Simulation summary

1. CdZrN₂ [I4₁/amd]: LDA bulk elastic modulus 198 GPa
2. Al₂Si₄Se₁₁ [P1̄]: SevenNet-l3i5+D3(BJ) (machine-learned potential) bulk elastic modulus 19 GPa
3. W₃Mo₄ [I4/mmm]: r²SCAN bulk elastic modulus 292 GPa
4. FeGa₂Al₆ [P6̄2m]: PET-OMat-S (machine-learned potential) bulk elastic modulus 82 GPa